First-principles data

compound  space group  case  theory  remark  ΔE relative to the P21/m ordered structure (30% unlike pairs) [meV per atom]
HfSi4Ti3  Pmn21  Pmn21 ordering, 40% unlike pairs  LAK  doubtful: it includes the strain energy of another functional's geometry  -1.242